* In<sub>4</sub>Ga<sub>2</sub>As<sub>3</sub>Sb<sub>3</sub> (space group Pm, monoclinic), neutral Ga antisite on the As site (site 2 of 3), supercell of 24 atoms: HSE06 hybrid DFT density of states within about 0.4 eV of the Fermi energy 0.148 states/eV per atom
* Ir<sub>4</sub>Cu<sub>3</sub>O<sub>12</sub> (space group Im-3, cubic), substitutional Mn on the Cu site, sublattice concentration 1/6: HSE06 hybrid DFT (remark: doubtful: the cell isn't fully relaxed) density of states within about 0.4 eV of the Fermi energy 0.175 states/eV per atom, near-E<sub>F</sub> spin polarization -10.96 %, total spin moment m<sub>s</sub> of the cell 11.46 Bohr magnetons, max. atomic spin moment m<sub>s</sub> 3.515 Bohr magnetons
* HfTi3Mo4C8 (space group P-1), N substituting for C (site 2 of 3), 1 in 24: r²SCAN+SOC density of states within about 0.4 eV of the Fermi energy 0.294 states/eV per atom
* VRh<sub>3</sub> (space group Pm-3m, cubic): WC density of states within about 0.4 eV of the Fermi energy 0.752 states/eV per atom
* MnFe3Co (space group Cm): DFT (PBEsol) (remark: doubtful) density of states within about 0.4 eV of the Fermi energy 1.522 states/eV per atom, near-E<sub>F</sub> spin polarization 0.54 %, max. atomic spin moment m<sub>s</sub> 1.019 Bohr magnetons
* Al<sub>3</sub>N<sub>2</sub>As (space group I-4m2, tetragonal), substitutional Se on the As site, 11.1% Se-doped, at a (001) biaxial strain of -0.75% (ordered structure's axes): optPBE-vdW density of states within about 0.4 eV of the Fermi energy 0.126 states/eV per atom
* WC-type MoN (space group P-6m2, hexagonal), substitutional Zn on the Mo site, dopant: Zn, 12.5%: r2SCAN meta-GGA density of states within about 0.4 eV of the Fermi energy 0.418 states/eV per atom
* Ca3NTe (space group Pm-3m), neutral Ca vacancy, 40-atom cell: DFT (PBEsol) density of states within about 0.4 eV of the Fermi energy 0.352 states/eV per atom
* BaMgAl3 (space group I-4m2), Li substituting for Mg, 1 in 9: HSE06 hybrid DFT density of states within about 0.4 eV of the Fermi energy 0.314 states/eV per atom
* Zr<sub>7</sub>TaC<sub>4</sub>N<sub>4</sub> (space group Pm, monoclinic), substitutional Mo on the Zr site (site 3 of 7), sublattice concentration 1/21: HSE06 hybrid DFT density of states within about 0.4 eV of the Fermi energy 0.231 states/eV per atom
* Sc6NiZn5 (space group Cmmm), neutral Zn-on-Sc antisite (next to 1 Ni, 6 Sc and 7 Zn), 36-atom cell: HISS density of states within about 0.4 eV of the Fermi energy 0.450 states/eV per atom
* Ba<sub>2</sub>Ag<sub>3</sub>In<sub>6</sub> (space group P-62m, hexagonal): HISS density of states within about 0.4 eV of the Fermi energy 0.381 states/eV per atom
* La<sub>2</sub>Ag<sub>3</sub>GaAl<sub>4</sub> (space group P-4m2, tetragonal), substitutional Ge on the Ga site, sublattice concentration 1/4: DFT-LDA density of states within about 0.4 eV of the Fermi energy 0.459 states/eV per atom
* Zr2S3 (space group P-31c), Ta substituting for Zr (site 2 of 3), 1 in 16: r²SCAN+SOC density of states within about 0.4 eV of the Fermi energy 0.432 states/eV per atom
* Ba2FeTaO6 (space group P4/mmm), N substituting for O (next to 2 Ta), 1 in 24: r2SCAN meta-GGA (remark: not the ground state) density of states within about 0.4 eV of the Fermi energy 0.071 states/eV per atom, near-E<sub>F</sub> spin polarization 22.65 %, max. atomic spin moment m<sub>s</sub> 3.966 Bohr magnetons
* Hf<sub>5</sub>In<sub>2</sub> (space group P-1, triclinic), substitutional Ga on the In site, sublattice concentration 1/8: SG4 density of states within about 0.4 eV of the Fermi energy 0.922 states/eV per atom